DFT results

HSE06 hybrid DFT predicts that a pair made of Zr on the Al site and the N self-interstitial in wurtzite aluminium nitride (charge +1, spin 1/2, about C1 symmetry, nucleus: Al with 4 N at 1.79 to 1.86 Å, 1.79 Å from the atom with the most spin) has a quadrupole coupling eQVzz/h of ²⁷Al of 5.74 MHz, a field-gradient asymmetry η of 0.27, a net spin on the atom (in its Voronoi cell) of 0.005 electrons, a net s spin on the atom (in its PAW sphere) of -0.002 electrons, a net p spin on the atom (in its PAW sphere) of -0.004 electrons and a net d spin on the atom (in its PAW sphere) of 0.005 electrons.